Computed values

formula & symmetry & system & theory & remark & result \\
\hline
Nb$_2$NiRh$_3$Al$_6$ & I4mm, No. 107 & - & DFT (r2SCAN) & - & density of states within about 0.4 eV of the Fermi level 0.406 states/eV per atom; highest zone-centre vibration of the computed cell 393.0 cm⁻¹; energy of mixing from NbNi2Al3 and NbRh2Al3 in the P4/mmm structure 15.47 meV/atom \\
BaPd$_2$Al & P6$_3$/mmc, No. 194 & - & DFT (r2SCAN) & - & density of states within about 0.2 eV of the Fermi level 0.440 states/eV per atom \\
InZrF5 & Imm2 & - & DFT (PBEsol) & doubtful & hole mass (harmonic mean over directions) 1.371 m_e \\
Sc$_2$TiS$_4$ & Cmmm, No. 65 & - & DFT (PBEsol) & - & bulk modulus 84 GPa \\
Rh$_4$Zn$_3$Al & I4/mmm, No. 139 & - & DFT (r2SCAN) & - & theoretical band gap 0.00 eV \\
CsSc$_2$F$_7$ & Cmmm, No. 65 & - & DFT (PBEsol) & - & electron effective mass 2.41 electron masses \\
PbCdSnTe$_3$ & P3m1, No. 156 & - & DFT (r2SCAN) & - & formation energy -0.39 eV per atom \\
Ca$_2$AuO$_2$Br & R$\bar{3}$m, No. 166 & - & DFT (r2SCAN) & - & electron effective mass 0.58 electron masses \\
Mg$_3$Hf$_2$TiIr$_3$Al$_3$ & Imm2, No. 44 & - & DFT (r2SCAN) & - & static dielectric constant 34.5 \\
Cd$_2$BeS$_2$Te & P3m1, No. 156 & - & DFT (PBEsol) & - & formation energy -0.42 eV per atom \\
IrRuCuAl & F$\bar{4}$3m, No. 216 & - & DFT (r2SCAN) & - & density 12.20 g/cm³; mean distance to the nearest neighbour 2.569 Å; lattice constant a 5.934 Å; mean distance from the Ru site to its 8 nearest neighbours 2.569 Å \\
Na$_3$PS$_3$ & R3m, No. 160 & - & evGW0+BSE & - & binding energy of the lowest direct exciton 0.852 eV; refractive index at 589 nm with excitons 2.103 \\
Hg3Zn4Se7 & R3 & - & DD-r²SCANH & - & theoretical band gap 1.25 eV \\
Au$_3$NbTe$_4$ & P$\bar{4}$3m, No. 215 & - & DFT (r2SCAN) & - & theoretical band gap 1.19 eV \\
BaZn$_2$Si & R$\bar{3}$m, No. 166 & - & DFT (PBEsol) & - & elastic Debye temperature 233.2 K \\
Pt$_3$TeSe$_5$ & R3, No. 146 & - & r²SCAN+D3(BJ) & - & formation energy -0.43 eV per atom \\
NaLaSn2O6 & R3 & - & SevenNet-l3i5 (machine-learned potential) & doubtful: the cell is unstable against strain in DFT & elastic constant C44 44.31 GPa; Poisson's ratio (Hill average) 0.308; longitudinal speed of sound in a polycrystal 5.637 km/s; transverse speed of sound in a polycrystal 2.969 km/s; elastic Debye temperature 417.0 K \\
Ta$_2$FeMo$_2$Ni & C2/m, No. 12 & - & EAM (force field) & - & volume 15.2 Å³ per atom \\
Ga$_3$Al$_2$As$_4$Sb & Imm2, No. 44 & - & DFT (PBEsol) & - & hole mass (harmonic mean over directions) 0.117 m_e; shear modulus (Hill average) 38.50 GPa; Young's modulus (Hill average) 96.68 GPa; Poisson's ratio (Hill average) 0.256; Vickers hardness (empirical estimate) 5.813 GPa \\
Al$_2$B$_4$N$_5$Sb & R3, No. 146 & - & DFT (r2SCAN) & without LO-TO splitting & highest zone-center phonon 1134 cm⁻¹ \\
Hf$_2$Sn$_3$S$_{10}$ & P$\bar{3}$m1, No. 164 & - & HISS & - & theoretical band gap 2.33 eV \\
K$_4$Pb$_2$BiSb$_3$ & Cm, No. 8 & - & DFT (r2SCAN) & doubtful: the gap is so narrow that the bands may be crossed or inverted & theoretical band gap 0.11 eV \\
Ca4Au & Pm-3m & - & HISS & - & theoretical band gap 0.00 eV \\
Ni$_5$Sn & Cmmm, No. 65 & - & DFT (PBEsol) & - & bulk modulus 202 GPa \\
Hg$_2$MgSeTe$_2$ & Cm, No. 8 & - & DFT (PBEsol) & - & volume 32.0 Å³ per atom \\
MnP-type vanadium monosulfide & - & +0.75% shear strain between [001] and [100] & HISS & - & density of states within about 0.2 eV of the Fermi level 0.327 states/eV per atom; energy relative to the unstrained cell 0.172 meV/atom; shear stress 0.708 GPa \\
NbPt$_3$ & Pm$\bar{3}$m, No. 221 & on the lattice of NbRh3 & DFT (r2SCAN) & without LO-TO splitting & highest zone-center phonon 214 cm⁻¹ \\
Ca2NI & P63/mmc & +3% biaxial strain in the (10-10) plane & r²SCAN+D3(BJ)-ATM & - & volume 23.4 Å³ per atom \\
Rb$_2$In$_2$PbSn & P4mm, No. 99 & +3.6% shear strain between [001] and [110] & MACE-MPA-0 (machine-learned potential) & - & energy relative to the unstrained cell 0.923 meV/atom; shear stress 0.219 GPa \\
In$_6$As$_2$Se$_3$S & C2, No. 5 & - & DFT (PBEsol) & - & transverse speed of sound in a polycrystal 2.186 km/s; elastic Debye temperature 254.7 K \\
In$_4$As$_3$Bi & Amm2, No. 38 & - & GFN1-xTB (tight binding) & without LO-TO splitting & highest zone-center phonon 207 cm⁻¹ \\
LuVN$_2$ & P6$_3$/mmc, No. 194 & - & HISS & - & theoretical band gap 0.00 eV \\